With DD-RSH-CAM, we obtain for a Na-on-C substitution in 3C-SiC [F-43m] (remark: this charge state isn't settled) a nearest-neighbour Na–Si distance, charge state 0 of 2.35 Å and an off-center distance of the Na dopant, charge state 0 of 0.95 Å.